First-principles data

[r2SCAN] NaMgTlF₄ in I4mm: mean electron effective mass = 0.56 m_e
[M11-L] Cu₂CrS₄ in I-42m: calculated smallest direct gap = 0.819 eV
[PBEsol] TaNiSi in F-43m, -2% biaxial strain in the (001) plane: lowest optical phonon at the zone centre (negative if imaginary) = 233.4 cm⁻¹, resistivity from phonons at 300 K (in the basal plane) = 54.06 μΩ cm, resistivity from phonons at 300 K (along c) = 59.90 μΩ cm, electron-phonon coupling constant λ = 0.951, electrons' mean free path at 300 K = 1.871 nm
[HSE06] Mg₂NbN₃ in Cmcm (remark: doubtful: it includes the strain energy of another functional's geometry): formation energy = -1.09 eV/atom
[PET-OMAD-S (machine-learned potential)] Zr₂TaNbO₈F₂ in P2, +1.5% biaxial strain in the (001) plane: energy relative to the unstrained cell = 5.517 meV/atom, mean in-plane stress, positive in tension = 4.335 GPa
[MACE-MPA-0 (machine-learned potential)] Y₄AuZn in P4/mmm: shear modulus (Hill average) = 25.29 GPa, Young's modulus (Hill average) = 65.38 GPa, elastic constant C11 = 86.12 GPa, elastic constant C12 = 32.55 GPa, elastic constant C13 = 40.62 GPa, elastic constant C33 = 73.00 GPa
[AM05] TiNbVBi in I4/mmm (remark: doubtful: it includes the strain energy of another functional's geometry): energy of mixing from Ti2VBi and Nb2VBi in the P4/mmm structure = -2.980 meV/atom
[r2SCAN] VNbCSn in P-3m1: resistivity from phonons at 300 K (in the basal plane) = 20.41 μΩ cm, resistivity from phonons at 300 K (along c) = 51.02 μΩ cm, electron-phonon coupling constant λ = 0.516, electrons' mean free path at 300 K = 4.874 nm